Computed values

At the r2SCANh level, CaMo2O7 [P21] shows a computed minimum direct energy gap of 4.96 eV, a bandgap calculated with spin–orbit coupling (SOC) of 4.93 eV, a density of 3.09 g/cm3 and a signed distance to the hull of all other phases (positive above) of 96 meV per atom. At the HSEsol level, cubic TiPtSi [F-43m, No. 216] shows a computed minimum direct energy gap of 2.71 eV, a density of 9.16 g/cm3 and a signed distance to the hull of all other phases (positive above) of 47 meV per atom. At the HSE level, monoclinic Cs5SnAs2P [P21/c, No. 14] shows a computed minimum direct energy gap of 1.36 eV and a bandgap calculated with spin–orbit coupling (SOC) of 1.15 eV. At the HSE level, NaAcS2 [I41/amd] shows a computed minimum direct energy gap of 3.67 eV and a bandgap calculated with spin–orbit coupling (SOC) of 3.49 eV. At the r2SCAN+rVV10 level, tetragonal BaSrIn4I8 [I-4, No. 82] shows a computed minimum direct energy gap of 2.86 eV. According to r²SCAN, Sn6SiO8 [F-43m] has a computed minimum direct energy gap of 2.07 eV. According to HSE, GeTe2O8 [Cc] has a computed minimum direct energy gap of 3.46 eV. According to HSE, MgGe2Br6 [Pa-3] has a computed minimum direct energy gap of 4.60 eV, a density of 3.43 g/cm3 and a signed distance to the hull of all other phases (positive above) of 62 meV per atom. According to r2SCAN+U, tetragonal NaGdFe2Ti4O12 [P42mc, No. 105] has a computed minimum direct energy gap of 1.61 eV. According to HSE, AlHfBO5 [C2/c] has a computed minimum direct energy gap of 5.78 eV and a bandgap calculated with spin–orbit coupling (SOC) of 5.77 eV. According to HSE, ClO3F [R3m] has a computed minimum direct energy gap of 6.94 eV. At the HSE level, monoclinic GaVO4 [Cc, No. 9] shows a computed minimum direct energy gap of 5.06 eV. At the HSE level, Gd2Si2O7 [P-1] shows a computed minimum direct energy gap of 6.50 eV. According to HSE, tetragonal PON [P41, No. 76] has a computed minimum direct energy gap of 7.25 eV. According to HSE, NaPrSnS3 [P3m1] (remark: 4f levels left out) has a computed minimum direct energy gap of 2.58 eV and a bandgap calculated with spin–orbit coupling (SOC) of 1.97 eV. According to HSE, Li2SiN4S [I-4] has a computed minimum direct energy gap of 6.05 eV. At the HSE level, monoclinic Sr4Dy4AgCu2AuTe6Se6 [Pm, No. 6] (remark: 4f levels left out) shows a computed minimum direct energy gap of 1.03 eV. According to r2SCANh, orthorhombic Ti2PoO6 [Pbcn, No. 60] has a computed minimum direct energy gap of 3.83 eV, a bandgap calculated with spin–orbit coupling (SOC) of 3.13 eV, a density of 6.56 g/cm3 and a signed distance to the hull of all other phases (positive above) of 3 meV per atom. According to HSE, tetragonal BePd2S3 [I-4m2, No. 119] has a computed minimum direct energy gap of 1.98 eV. According to GGA-PBEsol, tetragonal Hg2PI [I-42d, No. 122] has a computed minimum direct energy gap of 0.47 eV and a bandgap calculated with spin–orbit coupling (SOC) of 0.36 eV. At the HSE level, CuAu-ordered GaAlAs2 [P-4m2, No. 115] shows a computed minimum direct energy gap of 1.88 eV, a density of 4.46 g/cm3 and a signed distance to the hull of all other phases (positive above) of 4 meV per atom. At the HSE level, triclinic RhTa5O10F8 [P-1, No. 2] shows a computed minimum direct energy gap of 3.78 eV and a bandgap calculated with spin–orbit coupling (SOC) of 3.71 eV. According to HSE, monoclinic Ga3N2O2F11 [C2/c, No. 15] has a computed minimum direct energy gap of 5.16 eV. At the HSEsol level, monoclinic Mg3GaN3 [P2/m, No. 10] shows a computed minimum direct energy gap of 2.78 eV, a density of 3.68 g/cm3 and a signed distance to the hull of all other phases (positive above) of 19 meV per atom. At the HSE level, trigonal Mg4Cd2SeS5 [P3m1, No. 156] shows a computed minimum direct energy gap of 2.43 eV. According to r²SCAN, triclinic Zn4Sn3O10 [P-1, No. 2] has a computed minimum direct energy gap of 1.33 eV. According to HSE, Ga2Al3SI9 [P-1] has a computed minimum direct energy gap of 3.13 eV. At the HSEsol level, orthorhombic LiCaBr3Cl2 [Ima2, No. 46] shows a computed minimum direct energy gap of 2.77 eV, a bandgap calculated with spin–orbit coupling (SOC) of 2.73 eV, a density of 3.02 g/cm3 and a signed distance to the hull of all other phases (positive above) of 57 meV per atom. According to HSE, monoclinic Ag5Mn4Ga5CrTe15 [Cm, No. 8] has a computed minimum direct energy gap of 0.91 eV and a density of 5.41 g/cm3. At the r²SCAN level, orthorhombic CuPO3 [P212121, No. 19] shows a computed minimum direct energy gap of 2.52 eV. According to HSE, rhombohedral Ba3Sc2S6 [R-3c, No. 167] has a computed minimum direct energy gap of 2.87 eV. According to HSE, tetragonal CsPbF3 [P4mm, No. 99] has a computed minimum direct energy gap of 4.40 eV.